[r2SCAN+rVV10] Mg:ZrO2, tetragonal P42/nmc, 3.12% cation-site substitution with 1.56% compensating and 1.56% additional uncompensated O-site vacancies, σ = 0, single SQS configuration, Zr31MgO62: mean Bader charge on Mg atoms = 1.77 e, mean Bader charge on Zr atoms = 2.65 e, mean Bader charge on O atoms = -1.36 e
[r2SCAN+rVV10] O-deficient, Mg-doped monoclinic HfO2 (P21/c), 6.25% of cation sites holding Mg and 3.12% of O sites empty for charge neutrality, in-plane cell vectors of the polar phase's (001) plane scaled by -2% biaxial strain, own orientation of lowest energy, one special quasi-random Hf30Mg2O62 cell: mean Bader charge on Mg atoms = 1.76 e, mean Bader charge on Hf atoms = 2.71 e, mean Bader charge on O atoms = -1.37 e
[r2SCAN+rVV10] Mg:HfO2, monoclinic P21/c, with Mg on 3.12% of cation sites, compensating V_O on 1.56% and uncompensated V_O on 1.56% of O sites, σ = 0, single SQS configuration, Hf31MgO62: mean Bader charge on Mg atoms = 1.77 e, mean Bader charge on Hf atoms = 2.68 e, mean Bader charge on O atoms = -1.37 e